Calculated properties

r²SCAN+rVV10 run on Cu2SiSe2S (Imm2) finished: bulk modulus B0 = 80 GPa
DFT (PBEsol) run on Zn₃Mo₂O₉ (P2₁/m) finished: bulk modulus B0 = 44 GPa
r²SCAN+rVV10 run on AgAlSiSe₄ (I-4) finished: bulk modulus B0 = 41 GPa
r2SCAN meta-GGA run on La₆AlSi₂ (Immm) finished: bulk modulus B0 = 42 GPa
r2SCAN meta-GGA run on LaPd₂Cu (Pnma) finished: bulk modulus B0 = 107 GPa
r²SCAN+rVV10 run on CaBiO₃ (P2₁/c) finished: bulk modulus B0 = 128 GPa
r²SCAN+rVV10 run on Hf₂SnSb₃ (Pmn2₁) finished: bulk modulus B0 = 97 GPa
r²SCAN+D4 run on AsTeSe₂ (P1) finished: bulk modulus B0 = 8 GPa
r2SCAN meta-GGA run on copper niobium selenide (I-42m) finished: bulk modulus B0 = 71 GPa
r2SCAN meta-GGA run on CaSn3 (Pm-3m) finished: bulk modulus B0 = 50 GPa
r2SCAN meta-GGA run on Zr2Sb2H (P-4m2) finished: bulk modulus B0 = 76 GPa
r²SCAN+rVV10 run on LiCd₂GaTe₄ (I-4) finished: bulk modulus B0 = 37 GPa
r2SCAN meta-GGA run on YOs₂Si₂ (I4/mmm) finished: bulk modulus B0 = 176 GPa
r2SCAN meta-GGA run on NdFe4B4 (P42/n) finished: bulk modulus B0 = 158 GPa
r2SCAN meta-GGA run on ZrTi₂O₆ (C2/m) finished: bulk modulus B0 = 168 GPa
r2SCAN meta-GGA run on Li₂La₃Al₉ (Immm) finished: bulk modulus B0 = 62 GPa
r2SCAN meta-GGA run on Zn₃P₂S₈ (C2) finished: bulk modulus B0 = 27 GPa
r2SCAN meta-GGA run on MoNiB₂ (Pnma) finished: bulk modulus B0 = 306 GPa
r²SCAN+rVV10 run on hexagonal ditantalum nitride (P-31m) finished: bulk modulus B0 = 308 GPa; vs lab value: Ta2N (phase not stated): bulk modulus 360 GPa
r2SCAN meta-GGA run on CaPt4In6 (P-6m2) finished: bulk modulus B0 = 112 GPa
r²SCAN+rVV10 run on BaLu₂Se₄ (Pnma) finished: bulk modulus B0 = 60 GPa
r²SCAN+rVV10 run on Hf₂TcIn (P4/mmm) finished: bulk modulus B0 = 146 GPa
r²SCAN+U+rVV10 run on CuMgP2O7 (P-1) finished: bulk modulus B0 = 72 GPa
r2SCAN meta-GGA run on Er₂Cu₃In₅ (Cmc2₁) finished: bulk modulus B0 = 82 GPa